At the EAM (force field) level, Ag3Au5Al6 [Amm2, #38] (under 5 GPa pressure) shows a volume of 17 Å³ per atom.